intermediate of the gas-phase ligand exchange Ta((CH3)3CN)(N(CH3)2)3 + AlH(CH3)2 → TaH((CH3)3CN)(N(CH3)2)2 + Al(N(CH3)2)(CH3)2, singlet, with both the old and the new bonds | ωB97X-D3(BJ) | Ta-N distance (bond that the reaction breaks): 2.18 Å | Ta-N Mayer bond order (bond that the reaction breaks): 0.61 | Al-H distance (bond that the reaction breaks): 1.67 Å | Al-H Mayer bond order (bond that the reaction breaks): 0.58 | Ta-H distance (bond that the reaction forms): 2.15 Å | Ta-H Mayer bond order (bond that the reaction forms): 0.29
C14 YOs2 in P63/mmc, (0001) top surface, current in that plane and perpendicular to [11-20], single crystal with fully diffuse surfaces | PBEsol + a Boltzmann size-effect model (remark: not checked against measurements; its bulk resistivity comes from a calculation that missed its lab check; the phonons aren't converged; the lattice has imaginary phonons at 295 K in one or more functionals; the mean free path is too short for Boltzmann transport to be reliable) | thin-film resistivity at 295 K (5 nm thick): 96.3 μΩ cm | thin-film resistivity at 295 K (10 nm thick): 91.2 μΩ cm | thin-film resistivity at 295 K (20 nm thick): 88.7 μΩ cm
corundum (alumina), substitutional Zr impurity at the Al site paired with a substitutional Zr impurity at the Al site, charge -1, spin 1/2, about Ci symmetry, nucleus: Zr with 6 O at 2.07 to 2.23 Å, part of the defect and with the most spin, mean of 2 alike | PBEsol on HSE06 geometries (remark: not checked against measurements; the sign means little, as η is near 1) | quadrupole coupling eQVzz/h of ⁹¹Zr: 30.7 MHz
hydroxylated monoclinic HfO₂ (001) facet with 7.6 μ-OH groups per nm², O atom (bonded to Ru, and to Hf of the surface) of intact adsorbed RuO4, coverage 0.95 per nm² | r2SCAN on r2SCAN+rVV10 geometries (remark: less sure, as electrons probably drifted into a level that the hole pulls down) | Bader charge of O (with the core hole, counting its charge): -0.52 e | adsorbate's gain of Bader electrons with the core hole (which overstates the charge transfer): 0.51